Calculated properties

1. gold antimonide Au$_{5}$Sb in R32, no. 155, -0.8% biaxial strain in the (0001) plane: WC calculated band-gap energy 0.00 eV
2. TiGe3C4 in P3m1: DFT-LDA direction-averaged hole mass m$_{h}$ (harmonic mean) 0.527 m_e
3. Pd$_{6}$SiGe$_{2}$ in P3, no. 143, +2.4% biaxial strain in the (0001) plane: GGA-PBE lattice parameter a 6.844 angstrom, lattice parameter c 3.379 angstrom, volumetric mass density 9.835 g/cm3, mean NN distance 2.517 angstrom, shortest center-to-vertex distance in the Pd coordination polyhedron 2.469 angstrom, maximum first-shell bond length around palladium 3.353 angstrom
4. hafnium ruthenium nitride Hf$_{2}$Ru$_{3}$N$_{5}$ in I4/mmm, no. 139: SCAN (remark: doubtful: it includes the strain energy of another functional's geometry) formation energy per atom -0.47 eV/atom